* Ge2 Sn2 Y3 (Cmcm): DFT (r2SCAN) mean separation ⟨d⟩ between tin and its 8 closest neighbors 3.065 Å